First-principles data

r2SCAN meta-GGA run on o-Hf0.5Zr0.5O2 (Pca2₁, polar) with 1.56% of O sites vacant and uncompensated, (111) layer under equibiaxial strain of +2%, one Hf16Zr16O63 special quasi-random cell, domain-wall-free switching with interchange of spacer and polar sublayers (remark: the same calculation in r2SCAN+rVV10 missed its lab check; another path to the same state is lower; real films switch at far lower fields) finished: E_c (intrinsic, max. path slope, forward) = 11.6 MV/cm, intrinsic switching field from the maximum slope of the energy path, backward = 11.8 MV/cm
r²SCAN ΔSCF on r²SCAN+rVV10 geometries run on amorphous HfO2 with 6.7 OH per nm², Ti atom (bonded to 4 O, and to 2 O of the surface) of intact adsorbed Ti(OMe)4, coverage 0.84 per nm² (remark: its lab check passed, but had no case like this; one small patch, and a learned potential made the glass; its calibration, in a metal, may not carry over; a bond of the surface opens; less sure, as electrons probably drifted into a level that the hole pulls down; less sure for a transition metal in a compound) finished: Ti 2p3/2 binding energy (referenced to the vacuum level of the adsorbate-free surface, calibrated to one measured line) = 462.32 eV